Simulation summary

* tetragonal CoPt5Ni4 (space group P4/mmm), (110) face, 7.6 Å film: AM05 work function 4.98 eV
* monoclinic Ti3GaC (space group C2/m), (110) face, 5.9 Å film: DFT (PBEsol) work function 3.23 eV
* monoclinic Ir2Co5 (space group C2/m), (001) face, 11.2 Å film: DFT (PBEsol) work function 4.79 eV
* PdZrSb2 (space group P4/nmm), (100) surface, 6.3 Å film: r2SCAN+SOC work function 4.47 eV
* tetragonal Ir3Ga2Al (space group P4/mmm), (110) face, 8.5 Å film: DFT (r2SCAN) work function 5.10 eV
* cubic MgAg2In (space group Fm-3m), (110) face, 7.0 Å film: MS-B86bl work function 4.16 eV
* Sc3Cu (space group Immm), (010) surface, 4.8 Å film: DFT (r2SCAN) work function 3.40 eV
* orthorhombic MnPt2Zn8 (space group Immm), (010) face, 10.5 Å film: SOGGA (remark: not the ground state) work function 4.39 eV
* Rb2HgGeSe4, (001)-oriented film, about 14 Å thick (on the ordered crystal's own axes): DFT (PBEsol) work function 5.27 eV
* calcium triphosphide, (110)-oriented film, about 11 Å thick, with As for the outermost P: vdW-DF2 work function 4.13 eV
* La3IrNi2Zn3, (10-10)-oriented film, about 12 Å thick (on the ordered crystal's own axes): hybrid DFT (HSE06) work function 2.60 eV
* Au5Cu, (010)-oriented film, about 8 Å thick ({11-20} on the underlying hexagonal axes): vdW-DF-cx work function 4.82 eV
* orthorhombic Sr3Mg2Au3Sn (space group Amm2), (010) face, 20.2 Å film: r2SCAN+SOC work function 2.79 eV
* Pd5Sn, (110)-oriented film, about 9 Å thick ({111} on the underlying cubic axes), with Cu for the outermost Pd: HSEsol work function 4.68 eV
* tetragonal TiPd5Cu2 (space group I4/mmm), (100) face, 9.8 Å film: DFT (r2SCAN) work function 4.64 eV
* tetragonal MnAlSi (space group P4/nmm), (001) face, 11.4 Å film: hybrid DFT (HSE06) (remark: doubtful) work function 4.48 eV
* tetragonal Ta3Mo3C4 (space group P4mm), (110) face, 8.8 Å film: DFT (r2SCAN) work function 3.88 eV
* tetragonal Pt2CuIn (space group I4/mmm), (100) face, 4.0 Å film: HSE12s (remark: doubtful: the k-mesh, or the interpolation on it, may be too coarse) work function 4.79 eV
* Heusler ScPd2Ga, (110) face, 15.6 Å film: hybrid DFT (HSE06) work function 4.00 eV
* rhombohedral Hf2NbMoC4 (space group R3m), (11-20) face, 6.4 Å film: DFT (PBEsol) work function 3.80 eV
* NbW3 (space group Fm-3m), (110) surface, 6.7 Å film: hybrid DFT (HSE06) work function 4.83 eV
* tetragonal La2Y4Sn3O2 (space group I4/mmm), (101) face, 4.6 Å film: DFT (PBEsol) work function 2.64 eV
* tetragonal CoPt4Pd (space group P4/mmm), (110) face, 7.7 Å film: v2-sregTM work function 5.37 eV
* rhombohedral Sr2AsCl (space group R-3m), (10-10) face, 7.7 Å film: DFT (PBEsol) work function 3.09 eV